* MnZnPbF6 (P-31c): r²SCAN+U spontaneous magnetization 0.43 T
* AgBa5Si2 (I4/mcm): r2SCAN average Bader charge of Ba 0.99 e, average Bader charge of Ag -1.62 e, average Bader charge of Si -1.62 e
* Zn5MnO4(BO3)2 (Pmc21): r²SCAN+U heat of formation -1.96 eV per atom
* Al2MgGeN4 (I-42m): r²SCAN shifted to the HSE06 gap refractive index perpendicular to the c axis at 589 nm 2.09, refractive index nc at 589 nm 2.13
* WAgAsO6 (P-31c): r²SCAN shifted to the HSE06 gap RI (long-wavelength limit) 2.23, ε_inf 4.96, n(589 nm) 2.38, zero-frequency electronic birefringence Δn(0) 0.151, Δn(589 nm) 0.162, photon energy at which the direct absorption coefficient reaches 1 μm⁻¹ 1.80 eV
* InCu2F6 (Pnnm): r2SCAN elastic shear modulus 16.7 GPa, tensile modulus 43.6 GPa, Poisson ratio 0.31, volumetric mass density 4.80 g cm⁻³, bulk modulus (K) 29.2 GPa, universal anisotropy index (5G_V/GR + KV/KR − 6) 1.8
* MgPtCuGa (F-43m): r2SCAN Ga 4p orbital occupancy per atom 2.9, band center ε_4p − EF of occupied Ga states -3.92 eV
* MoIr (P4/mmm): r2SCAN reflectivity (450 nm) 63 %, reflectivity (550 nm) 62 %, reflectivity (633 nm) 62 %, reflectivity (650 nm) 62 %
* InAu6Cu (P4/mmm): r2SCAN second-order elastic constant C11 153 GPa, second-order elastic constant C12 135 GPa, second-order elastic constant C13 132 GPa, second-order elastic constant C33 150 GPa, second-order elastic constant C44 20.6 GPa, second-order elastic constant C66 17.4 GPa
* TlIF6 (R-3m): r2SCAN energy above hull (E_hull) 61 meV atom⁻¹, cohesive energy of the solid 2.79 eV per atom, volumetric mass density 5.23 g cm⁻³, formation energy per atom including spin-orbit coupling -1.671 eV per atom
* Sn3Ta12Sb (Pmmm): r2SCAN plasma energy 3.29 eV, √⟨v_F²⟩ 2.70 ×10⁵ m/s, resistivity–mean free path product (ρλ) 14.4 ×10⁻¹⁶ Ω m², smallest intraband plasma frequency 3.25 eV, ωp,max 3.34 eV, resistivity–mean free path product along the best axis 14.0 ×10⁻¹⁶ Ω m²
* Ba2O2F2 (P21/c): r2SCAN theoretical band gap 3.84 eV
* Ag3La (P63/mmc): r2SCAN La 5d orbital occupancy per atom 2.2, band center ε_5d − EF of occupied La states -1.94 eV, La 4f orbital occupancy per atom 0.1, band center ε_4f − EF of occupied La states -2.19 eV, Ag 4d orbital occupancy per atom 9.8, band center ε_4d − EF of occupied Ag states -4.90 eV
* AuCuTe2Se2 (P2/c): r2SCAN reflectivity (450 nm) 46 %, reflectivity (550 nm) 50 %, reflectivity (633 nm) 52 %, reflectivity (650 nm) 52 %
* BaPdPt2Si2 (P-3m1): r2SCAN Si 3p orbital occupancy per atom 3.0, band center ε_3p − EF of occupied Si states -4.01 eV
* V2CuS4 (F-43m): r²SCAN + spin-orbit coupling spin magnetisation 0.29 T
* Sn3Ce5 (P63/mcm): r2SCAN magnetic moment 1.00 μB/atom
* Pd5Sr4P5 (Cmcm): r2SCAN Re εr at 633 nm wavelength 0.05, dielectric loss factor ε″ at 633 nm wavelength 9.1
* Zn10Ag6Pd (P-31m): r2SCAN Pd 4d orbital occupancy per atom 9.6, band center ε_4d − EF of occupied Pd states -2.81 eV, Ag 4d orbital occupancy per atom 9.9, band center ε_4d − EF of occupied Ag states -5.41 eV, Zn 3d orbital occupancy per atom 10, band center ε_3d − EF of occupied Zn states -7.65 eV
* AgGaSiSe4 (I-4): r²SCAN+rVV10 Ag 4d orbital occupancy per atom 9.8, occupied Ag 4d band center relative to the valence band maximum -3.06 eV, Ga 4s orbital occupancy per atom 1.0, occupied Ga 4s band center relative to the valence band maximum -7.30 eV, Ga 4p orbital occupancy per atom 1.7, Si 3p orbital occupancy per atom 2.3
* In11PtLa3 (P4/mmm): r2SCAN La-5d N(EF) per eV per La atom 0.51, La-4f N(EF) per eV per La atom 0.14, Pt-5d N(EF) per eV per Pt atom 0.22, In-5s N(EF) per eV per In atom 0.084, In-5p N(EF) per eV per In atom 0.28
* Sc4MgPd5 (P4/mmm): r2SCAN lightness in the CIE L*a*b* color space 75, colour parameter a* 3, color parameter b* 24, metric chroma C*ab 24
* SrSbAs (Pm): r²SCAN+rVV10 density of states at the Fermi level 0.014 per eV per atom
* SnNb3Ti4 (P4/mmm): r2SCAN Re εr at 633 nm wavelength -4.0, dielectric loss factor ε″ at 633 nm wavelength 20
* SnZn2Y2 (P4/mbm): r2SCAN lightness in the CIE L*a*b* color space 78, colour parameter a* -2, color parameter b* 4, metric chroma C*ab 5
* ErSI (Pmmn): r²SCAN+rVV10 heat of formation -2.07 eV per atom
* Mn2CrB6 (Immm): r2SCAN heat of formation -0.23 eV per atom
* Cu2NdNaF8 (I422): HSE06 (remark: 4f levels left out) theoretical band gap 5.58 eV
* Al4Pd3MgLa2 (P-4m2): r2SCAN unscreened Drude plasma frequency ħω_p 4.02 eV, lowest of the three principal unscreened plasma energies 2.48 eV, energy of the lowest-lying plasmon 12.89 eV, Q_LSP (−ε′/ε″) at 633 nm 0.44, absorptance averaged over the solar spectrum in the opaque limit 36 %, visible light transmittance of a 10 nm film 34 %
* ZrNpCe2N6 (P21/c): r2SCAN theoretical minimum direct band gap 0.98 eV, theoretical band-gap energy (incl. SOC) 0.80 eV
* PuTl6Br8 (P-31m): r²SCAN+U magnetic moment 0.40 μB/atom
* Ca2Ir2ZnSn3 (Cm): r2SCAN reflectivity (450 nm) 42 %, reflectivity (550 nm) 46 %, reflectivity (633 nm) 50 %, reflectivity (650 nm) 52 %